Formula, Symmetry, Functional, Result
Ag3Ca3Mg, C2/m, DFT (r2SCAN), n(Ag 4d) per atom summed over filled states 9.9; mean energy of the filled silver 4d states measured from the Fermi level -5.16 eV
Bi4SiY5, I4/m, r2SCAN+rVV10, real part ε1 of the complex permittivity for 633 nm light 5.0; imaginary part of the dielectric function at 633 nm 8.9